{"compound": "a single Mn adatom on Cu(100) under 1.5% of biaxial tension", "method": "r2SCAN+rVV10", "nearest-neighbor Cu distance at the lowest-energy site [Å]": 2.50, "Δz from the clean surface's topmost atom, at the most stable binding site [Å]": 1.73, "Bader charge in the ground-state adsorption site [e]": 0.53, "adatom spin moment magnitude (Hirshfeld) at the preferred adsorption site [Bohr magnetons]": 4.79}